Simulation summary

a-InGaZnO₄ obtained at a quenching rate of 3 K ps⁻¹, Zn atom (bonded to 4 O at 1.88 to 2.11 Å), defect-free, quenched sample 3 by r2SCAN (remark: such values missed their lab check; a learned potential made the glass) => ⁶⁷Zn quadrupole coupling C_Q (eQV_zz/h) 27.1 MHz, quadrupole asymmetry parameter η 0.64
bare Cu(111), reaction SiH2Cl* → SiH2* + Cl* (further dissociation; following SiH2Cl2 → SiH2Cl* + Cl*; the grafted Si is bonded to three Cu of the surface), 0.88 nm² cell by RPBE//r2SCAN+rVV10 (remark: not checked against measurements) => E_a 0.53 eV, reverse reaction barrier 0.15 eV
an isolated pair of neutral Ne atoms, lowest electronic state found by scalar-relativistic r2SCAN => energy of the highest occupied orbital at an internuclear distance of 2.4 Å -13.50 eV, energy of the highest occupied orbital at an internuclear distance of 2.6 Å -13.68 eV
Al (Fm3̄m), substitutional Ta by PBEsol + defect scattering theory => dilute-limit defect resistivity per at.% 6.85 μΩ cm per at.%